DFT results

With r²SCAN, we obtain for RbNdTa2O6 (space group P-62c) (remark: 4f moments left out) a net magnetic moment of 0.00 μB/atom.

Calculations on HgK2Sn (space group Cmcm, No. 63) with r²SCAN yield a net magnetic moment of 0.00 μB/atom.

With r²SCAN, we obtain for Ca7Cl2Cs3F15 (space group Cmmm, No. 65) a net magnetic moment of 0.00 μB/atom.

With r²SCAN, we obtain for Li2RuNbO6 (space group R3) a net magnetic moment of 0.00 μB/atom.

Calculations on GaLuO (space group P4/nmm, No. 129) with r²SCAN yield a net magnetic moment of 0.00 μB/atom.

With r²SCAN, we obtain for CoSn (space group R-3m, No. 166) (remark: the magnetic order is undecided) a net magnetic moment of 0.78 μB/atom.

With r²SCAN, we obtain for AuNO3 (space group Cmcm) a net magnetic moment of 0.00 μB/atom.

Calculations on Mg6Bi3As (space group Ia-3) with r²SCAN yield a net magnetic moment of 0.00 μB/atom.

With r²SCAN+rVV10, we obtain for NiN2O2F4 (space group P-1) a net magnetic moment of 0.00 μB/atom.

Calculations on CuNi2Te4 (space group Fd-3m, No. 227) with r²SCAN yield a net magnetic moment of 0.00 μB/atom.

With r²SCAN+U, we obtain for Co3CuO4 (space group P42/mmc, No. 131) a net magnetic moment of 0.00 μB/atom.

Calculations on Ir7Mn (space group Fm-3m, No. 225) with r²SCAN yield a net magnetic moment of 0.00 μB/atom.